HSE06-D3(BJ)//r²SCAN+rVV10 predicts that the reaction As4(g) → As4* (adsorption of a growth species) on clean GaAs(110) surface (1.35 nm² surface cell) (remark: not checked against measurements) has an adsorption energy (negative values indicate binding) of -1.15 eV.